Computed values

| Compound | Symmetry | Functional | Remark | Excess enthalpy over a mechanical mixture of Cmmm RuIrO4 and Cmmm VIrO4 [meV/atom] |
|---|---|---|---|---|
| VRuIr2O8 | Immm | revTPSS | doubtful: it includes the strain energy of another functional's geometry | 2.529 |